Calculated properties

| Crystal | Space group | Case | Method | Remark | E_vac − EF [eV] |
|---|---|---|---|---|---|
| Au-Al compound AuAl | Pnma, No. 62 | (100) surface plane, d_slab = 6.2 Å | v2-sregTM | - | 4.4 |
| strontium rhodium cobalt arsenide SrRhCoAs2 | I-4m2, No. 119 | (100) surface plane, d_slab = 3.9 Å | DFT (r2SCAN) | doubtful | 4.4 |
| Ni-Au-Zn compound Ni2AuZn | Pmmn, No. 59 | (100) surface plane, d_slab = 8.5 Å | hybrid DFT (HSE06) | doubtful: the cells may differ in a second way, such as a distortion that only some of them made, so their differences needn't come from the stated change | 4.9 |
| Nb2Co3Sn | - | (10-10) film, about 9 Å thick (on the ordered crystal's own axes), with Rh for the outermost Co | hybrid DFT (HSE06) | - | 4.4 |
| tantalum molybdenum carbide Ta3Mo3C4 | P4mm, No. 99 | (110) surface plane, d_slab = 4.4 Å | r²SCAN+SOC | - | 3.6 |
| Au-Cu compound Au3Cu | P63/mmc, No. 194 | (10-11) surface plane, d_slab = 10.1 Å | r²SCAN-L | - | 4.7 |
| Fe-Pt-Ni compound Fe4Pt5Ni | P4/mmm, No. 123 | (110) surface plane, d_slab = 7.6 Å | hybrid DFT (HSE06) | - | 4.7 |
| tantalum iron boride TaFeB4 | P6/mmm, No. 191 | (11-20) surface plane, d_slab = 9.3 Å | DFT-LDA | - | 5.2 |